Computed values

When TiC(100) [Fm-3m] on a Te2SO7(010) [Pmn21] substrate is calculated with r2SCAN+rVV10 (remark: this method failed a lab check: work of separation), the work of separation (WoS) is 0.208 J/m2. We ran r2SCAN+rVV10 on LiNbO3(11-20) [R3c] on a TiO2(100) [P42/mnm] substrate and found that its work of separation (WoS) is 2.30 J/m2, its shortest distance across the interface is 1.82 angstrom and its potential step due to the interface dipole is -0.343 eV. When P-3m1 HfSe2(0001) on C2/c BiVO4(110) is calculated with r2SCAN+rVV10, the work of separation (WoS) is 0.274 J/m2, the shortest distance across the interface is 2.97 angstrom and the potential step due to the interface dipole is -0.110 eV. We ran r2SCAN+rVV10 on R-3m PtTe(0001) on Cmc21 MoP2(010) and found that its work of separation (WoS) is 0.523 J/m2, its shortest distance across the interface is 2.69 angstrom and its junction contact potential is -0.135 eV.